DFT results

## Mg3BIn in Pm-3m
PBE results
remark: without LO-TO splitting
highest Γ-point phonon frequency: 526 cm⁻¹